DFT results

r2SCAN+rVV10 gives RbTlGa2Te3(021) surface (P2/m, No. 10) a surface energy of 0.3 J/m².
HSE06, intrinsic part, bands filled at 300 K predicts that WRh2 (Cmcm, No. 63) has a spin Hall conductivity in HSE06 of -112 ħ/e S/cm and a spin Hall conductivity in HSE06 with the spin along its own flow of 515 ħ/e S/cm.
HSE06 gives MgNb2Co3Sb3 (Imm2, No. 44) a calculated band gap of 1.2 eV.
r2SCAN gives NiCuGaAl (F-43m, No. 216) a bulk modulus of 157 GPa.
r2SCAN predicts that TiRuO4 (Cmmm, No. 65) has a density of 5.58 g/cm³, an energy above competing phases of 62 meV/atom and a states at Fermi level of 0.11 per eV per atom.
a model fitted to full electron-phonon transport (PBEsol, on bands fitted to HSE06's) predicts that Mg3HgS4 (P-43m) has a best power factor with electrons, as a mean over directions, by a model fitted to full matrix elements of 3.1 μW/(cm K²).
r2SCAN predicts that TbScSe2 (C2/m, No. 12) has a shear modulus of 38 GPa and a Young's modulus of 98 GPa.
r2SCAN+rVV10 gives CuPt-ordered Ga2AsP (R3m, No. 160) a net magnetic moment of 0.0 μB per atom.
r2SCAN gives the (0001) surface of TlLaSe2 (R-3m) an ionization potential of 4.6 eV.
Boltzmann equation in PET-MAD, on a structure that the potential relaxed and DFT didn't gives YN (P63/mmc, No. 194) (temperature: 300) a mean lattice thermal conductivity at 300 K by the Boltzmann equation in a learned potential of 53.76 W/(m K), a lattice thermal conductivity in its best direction at 300 K by the Boltzmann equation in a learned potential of 80.36 W/(m K), a lattice thermal conductivity in its worst direction at 300 K by the Boltzmann equation in a learned potential of 40.46 W/(m K), a ratio of the best direction's lattice thermal conductivity to the worst's at 300 K by the Boltzmann equation in a learned potential of 1.99, a mean lattice thermal conductivity with one isotope of each element at 300 K by the Boltzmann equation in a learned potential of 53.77 W/(m K) and a mean width of the phonons, as a share of their frequency, at 300 K by the Boltzmann equation in a learned potential of 1.16 %.
r2SCAN predicts that NdCrB4 (Cmmm, No. 65) has a volume of 11 Å³ per atom.
Boltzmann equation in r2SCAN predicts that NaMoO2 (P-1, No. 2) (temperature: 300) has a mean lattice thermal conductivity at 300 K by the Boltzmann equation in r2SCAN of 13.08 W/(m K), a lattice thermal conductivity in its worst direction at 300 K by the Boltzmann equation in r2SCAN of 7.11 W/(m K), a ratio of the best direction's lattice thermal conductivity to the worst's at 300 K by the Boltzmann equation in r2SCAN of 2.47, a mean width of the phonons, as a share of their frequency, at 300 K by the Boltzmann equation in r2SCAN of 1.05 % and a share of the lattice thermal conductivity that is tunnelling between modes at 300 K by the Boltzmann equation in r2SCAN of 2.68 %.
r2SCAN+rVV10 gives the (10-11) surface of LiAsSe2 (R-3m) a surface energy of 0.3 J/m².
r2SCAN predicts that CaHgTi2O6 (Pmn21, No. 31) has a volume of 11 Å³ per atom.
r2SCAN predicts that L12 Cu3Zn(221) surface has a surface energy of 1.6 J/m².
r2SCAN+rVV10 gives PbSn5O12 (Cmmm, No. 65) a net magnetic moment of 0.0 μB per atom.
Boltzmann equation in r2SCAN+U predicts that NaFe2Rh3O8 (P4332) (temperature: 300, grain: 50) (remark: without scattering by spins) has a mean lattice thermal conductivity at 300 K by the Boltzmann equation in r2SCAN+U of 29.54 W/(m K), a lattice thermal conductivity in its worst direction at 300 K by the Boltzmann equation in r2SCAN+U of 29.54 W/(m K), a ratio of the best direction's lattice thermal conductivity to the worst's at 300 K by the Boltzmann equation in r2SCAN+U of 1.00 and a mean lattice thermal conductivity in r2SCAN+U at 300 K in grains of 50 nm of 7.1 W/(m K).
r2SCAN+rVV10 predicts that KAuS (I4/mmm) has a density of 4.84 g/cm³, an energy above competing phases of 44 meV/atom and a cohesive energy of 3.40 eV/atom.
an optimally tuned hybrid gives zinc-blende BeS (F-43m) a calculated band gap of 4.9 eV. When it is measured, the band gap is 5.5 eV.
r2SCAN+rVV10 predicts that α-Li2IrO3 has a volume of 9 Å³ per atom.
PBEsol predicts that Pd2CuGa(213) surface (I4/mmm, No. 139) has a work function of 4.7 eV.
r2SCAN gives Ra2Ge (Pnma, No. 62) a net magnetic moment of 0.0 μB per atom.
AMSET without the carriers' screening of phonons (r2SCAN's bands fitted to HSE06's, with spin-orbit coupling) predicts that TaCoSi (F-43m, No. 216) (temperature: 600, bands: hse06, carriers: holes, doping: 19) has a mobility of holes at 600 K by AMSET of 42 cm²/(V s), a mobility of holes at 600 K by AMSET along the second-best axis of 42 cm²/(V s), a share of polar phonons in the pure crystal's scattering of holes at 600 K of 92 %, a rate at which polar phonons scatter holes in the pure crystal at 600 K of 48.2 per ps, a mobility with 10¹⁹ holes per cm³ at 600 K by AMSET of 36 cm²/(V s) and a conductivity with 10¹⁹ holes per cm³ at 600 K by AMSET of 57 S/cm.
HSE06+D3 predicts that WMo2Se2S4 (Cmcm) has a calculated least direct gap of 1.57 eV, a calculated band gap with spin-orbit coupling of 1.15 eV, a density of 7.00 g/cm³ and an energy above competing phases of 5 meV/atom.
r2SCAN+rVV10 predicts that K2Te3 (Pnma, No. 62) has a bulk modulus of 18 GPa.
r2SCAN predicts that TiMn3As4 (P63/mmc, No. 194) (remark: the magnetic order is undecided) has a net magnetic moment of 1.4 μB per atom.
r2SCAN+rVV10 predicts that In4Te2S (R-3m, No. 166) has a net magnetic moment of 0.0 μB per atom.
r2SCAN+rVV10 predicts that SnGeTeSe (Pmn21, No. 31) has a calculated band gap of 0.4 eV.
r2SCAN+rVV10 predicts that Rb2PdBi2 (Cmcm, No. 63) has a bulk modulus of 18 GPa.
r2SCAN gives the (010) surface of CsLiGa2S2Cl4 (C2/c) a surface energy of 0.1 J/m².
r2SCAN predicts that Re3CN (R3m, No. 160) has a formation energy of 0.0 eV per atom.
r2SCAN+rVV10 predicts that AlSeBr (P3m1, No. 156) has a shear modulus of 14 GPa and a Young's modulus of 35 GPa.